First-principles data

When MoZn3 (space group P4/mmm) (same cell size and shape as TaZn3) is calculated with HSEsol+SOC, the calculated band gap E_g is 0.00 eV.
We ran GGA-PBEsol on WHfMoO6 (space group P1) (remark: not the ground state) and found that its mean atomic volume is 18.4 Å³ per atom.